First-principles data

TaC (Fm$\bar{3}$m), interstitial Ti atom | RPBE on r2SCAN geometries (remark: not checked against measurements) | solution energy (against bulk Ti) 8.81 eV
extra Sn atom in OSG (SiCOH) in which one quarter of the bridges are CH$_2$, charge state q = +2, electron chemical potential at midgap, average over the cells' most stable sites | DD-PBE0 on r2SCAN geometries (remark: not checked against measurements; the glass is a bond-switching model) | solution energy (against a free Sn atom) 0.63 eV
added La atom in a-TiN, relaxed from the largest voids, site-averaged | PBEsol on r2SCAN geometries (remark: not checked against measurements; a learned potential made the glass; the glass settled further at some sites) | solution energy (against bulk La) -0.86 eV
Nb$_2$N (P$\bar{3}$1m), Si on the Nb site, rich limits from the elemental reference phases or the onset of spontaneous vacancy formation, neglecting secondary compound phases | RPBE on r2SCAN geometries (remark: not checked against measurements) | solution energy (Nb-rich, Si from bulk Si) 2.53 eV | solution energy (N-rich, Si from bulk Si) 1.31 eV
Ti$_5$Si$_3$ (P6$_3$/mcm), interstitial Ta atom | RPBE on r2SCAN geometries (remark: not checked against measurements; it pushes an atom of Ti off its site) | solution energy (against bulk Ta) 2.87 eV
W (Im$\bar{3}$m), interstitial B atom, lowest-energy site, B coordinated by 6 W, relative to α-rhombohedral B | RPBE on rescaled r2SCAN geometries (remark: the same calculation in r2SCAN missed its lab check on heats of solution) | solution energy (without zero-point energy) 2.03 eV
borosilicate glass (4 B : 15 Si) with a single In interstitial, q = 0, average of the lowest-energy sites of the cells | r2SCAN+rVV10 on r2SCAN geometries (remark: not checked against measurements; the glass is a bond-switching model) | solution energy (against bulk In) 1.94 eV | solution energy (against a free In atom) -0.70 eV
Ru (P6$_3$/mmc), interstitial P atom, most stable position, P coordination: 6 Ru, P source: P2(g) | RPBE on rescaled r2SCAN geometries (remark: not checked against measurements; the small cell strains the interstitial, raising its energy) | solution energy (without zero-point energy) 2.45 eV | solution energy (with zero-point energy from r2SCAN) 2.52 eV
Mo$_2$C (Pbcn), Al on the Mo site, rich limits from the elemental reference phases or the onset of spontaneous vacancy formation, neglecting secondary compound phases | PBEsol on r2SCAN geometries (remark: not checked against measurements) | solution energy (Mo-rich, Al from bulk Al) 0.51 eV | solution energy (C-rich, Al from bulk Al) 0.21 eV
single Ca atom inserted into an amorphous SiCN:H network with 39 at.% H, q = 0, average of the lowest-energy sites of the cells | PBEsol on r2SCAN geometries (remark: not checked against measurements; the glass is a bond-switching model) | solution energy (against bulk Ca) -0.58 eV | solution energy (against a free Ca atom) -2.69 eV
extra La atom in organosilicate glass (SiCOH) with one methyl group to three Si, charge state q = +1, electron chemical potential at midgap, average over the cells' most stable sites | r2SCAN meta-GGA (remark: not checked against measurements; the glass is a bond-switching model) | solution energy (against bulk La) -1.28 eV | solution energy (against a free La atom) -5.21 eV
AuAl$_2$ (Fm$\bar{3}$m), carbon trapped by the aluminum vacancy, C next to 4 Al and 1 Au, host Au displaced off the lattice sites, including the vacancy's formation, C taken from diamond, removed Al referred to the pure element | PBEsol on rescaled r2SCAN geometries (remark: not checked against measurements) | solution energy (without zero-point energy) 3.79 eV
added gallium atom in amorphous silicon oxycarbide with 9% C and no H, charge state q = +3, electron chemical potential at midgap, average over the cells' most stable sites | DD-PBE0 on r2SCAN geometries (remark: not checked against measurements; the glass is a bond-switching model) | solution energy (against a free Ga atom) 2.54 eV
Rh (Fm-3m), interstitial Br, most stable site, Br next to 6 Rh, Br taken from HBr with release of H2 | r2SCAN meta-GGA (remark: not checked against measurements; the small cell strains the interstitial, raising its energy) | solution energy (without zero-point energy) 7.58 eV | solution energy (with zero-point energy) 7.60 eV
IrSi (Pnma), carbon trapped by the silicon vacancy, C uptake from CH$_4$ with H$_2$ evolution, at a site bordered by 4 Ir, counting the cost of creating the vacancy by moving one Si to its elemental phase | PBEsol on rescaled r2SCAN geometries (remark: not checked against measurements) | solution energy (without zero-point energy) 5.47 eV | solution energy (with zero-point energy from r2SCAN) 4.91 eV
added La atom in a-Ta$_2$O$_5$, charge state q = +3, electron chemical potential at midgap, average over the cells' most stable sites | DD-PBE0 on r2SCAN geometries (remark: not checked against measurements; a learned potential made the glass; the glass settled further in some cells) | solution energy (against a free La atom) -11.97 eV